First-principles data

Task: estimate the DFT-LDA result for HfZrS3Se (C2/m).
Answer: mean electron mass 0.51 electron masses

Task: estimate the rev-vdW-DF2 result for v_{Ti}[0] (site 3 of 3) in monoclinic RbTi5Se8 (#12) (28 atoms/cell).
Answer: density of states within about 0.4 eV of the Fermi level 0.622 states/eV per atom